Calculated properties

Compound  Space group  Method  Remark  Excess enthalpy over a mechanical mixture of C2 Na4MgSi2Se6 and C2 Na4MgGe2Se6 [meV per atom]
Na4MgSiGeSe6  P1  LAK  doubtful: it includes the strain energy of another functional's geometry  -0.549